SevenNet-0 (machine-learned potential) predicts that orthorhombic MgAuO₂ in Cmmm has a bulk elastic modulus of 125 GPa.
MACE-MPA-0 (machine-learned potential) predicts that tetragonal Sr₅Mg₄Zn in P4/mmm has a bulk elastic modulus of 22 GPa.
PBEsol gives HfPdCu in I4mm a bulk elastic modulus of 168 GPa.
PET-OMat-S (machine-learned potential) gives Pd2Pt7AuAg in Cm a bulk elastic modulus of 199 GPa.
EAM (force field) predicts that rhombohedral CoCu₂Al in R3m has a bulk elastic modulus of 88 GPa.
r2SCAN predicts that rhombohedral CsRb₂Au₃As₂ in R-3m has a bulk elastic modulus of 22 GPa.
r2SCAN gives HfFeNiSi2 in I-4m2 a bulk elastic modulus of 200 GPa.
PBEsol gives monoclinic In₃Ga₂P₂As₃ in Cm a bulk elastic modulus of 65 GPa.
PET-OMAD-S+D3(BJ) (machine-learned potential) predicts that Cd4SeS2Te in Cm has a bulk elastic modulus of 56 GPa.
PBEsol gives rhombohedral ZnInPS in R3m a bulk elastic modulus of 68 GPa.
MACE-MPA-0 (machine-learned potential) gives rhombohedral Sc₄PtNi₃ in R-3m a bulk elastic modulus of 115 GPa.
EAM (force field) predicts that orthorhombic TiCo₇Ni in Imm2 has a bulk elastic modulus of 165 GPa.
PBEsol gives trigonal Zr₂NiAu₃Al₂ in P3m1 a bulk elastic modulus of 155 GPa.
PET-MAD-S 1.6 (machine-learned potential) predicts that hexagonal tungsten phosphide (WP) in P-6m2 has a bulk elastic modulus of 253 GPa.
MACE-MPA-0 (machine-learned potential) gives rhombohedral Ba₄ZrTa₃O₁₂ in R-3m a bulk elastic modulus of 103 GPa.
PBEsol gives Pd4Ni4Sn3Ge in Cm a bulk elastic modulus of 154 GPa.
PBEsol predicts that tetragonal Ni₁₂ZnSb₃ in P4/mmm has a bulk elastic modulus of 195 GPa.
MACE-MPA-0 (machine-learned potential) gives cubic VRuCoGa in F-43m a bulk elastic modulus of 212 GPa.
PET-OMat-S (machine-learned potential) gives hexagonal Y₃Rh₂NiIn₃ in P-62m a bulk elastic modulus of 87 GPa.
r2SCAN gives RbCdSbBr5Cl in P1 a bulk elastic modulus of 13 GPa.
r2SCAN predicts that tetragonal LaYBi in P4/nmm has a bulk elastic modulus of 55 GPa.
SevenNet-l3i5 (machine-learned potential) gives cubic RhPdNiAl in F-43m a bulk elastic modulus of 200 GPa.
PBEsol predicts that monoclinic RhIr₂Te₆ in C2/m has a bulk elastic modulus of 97 GPa.
PBEsol gives orthorhombic Ca₂ScO₃ in Immm a bulk elastic modulus of 138 GPa.